First-principles data

1. Li2AlBO4 in I-4: DFT (r2SCAN) shear elastic modulus 78 GPa, E 195 GPa
2. nickel palladium telluride (Ni3Pd13Te2) in P321: DFT (r2SCAN) shear elastic modulus 34 GPa, E 95 GPa
3. ScRh3Al in C2/m: DFT (r2SCAN) shear elastic modulus 81 GPa, E 212 GPa
4. BeZnGe2As4 in I-42m: DFT (r2SCAN) shear elastic modulus 51 GPa, E 124 GPa
5. Mn3FeIr2 in P1: DFT (r2SCAN) shear elastic modulus 95 GPa, E 237 GPa
6. Fe3Co4Rh in P4/mbm: DFT (r2SCAN) shear elastic modulus 93 GPa, E 241 GPa
7. CaCo3Fe8O16 in R3m: r2SCAN+U shear elastic modulus 59 GPa, E 159 GPa
8. Mn3Co4Pt in Amm2: DFT (r2SCAN) shear elastic modulus 71 GPa, E 185 GPa
9. Si(CN)F3 in R3m: r2SCAN+D4 shear elastic modulus 12 GPa, E 30 GPa
10. intermetallic VPd2 in Pnma: DFT (r2SCAN) shear elastic modulus 75 GPa, E 197 GPa
11. ordered Hg0.2Zn0.8Se in C2: r2SCAN+rVV10 shear elastic modulus 25 GPa, E 67 GPa
12. ReN in Pm-3m: DFT (r2SCAN) shear elastic modulus 198.7 GPa, E 511 GPa
13. intermetallic TiW2Mn in F-43m: DFT (r2SCAN) shear elastic modulus 95 GPa, E 242 GPa
14. CdIn2GeAs4 in I-42m: DFT (r2SCAN) shear elastic modulus 30 GPa, E 76 GPa
15. lithium nickel silicide (LiNi8Si2) in Immm: DFT (r2SCAN) shear elastic modulus 72 GPa, E 192 GPa
16. Ni2CoS6 in Pbca: DFT (r2SCAN) shear elastic modulus 70 GPa, E 169 GPa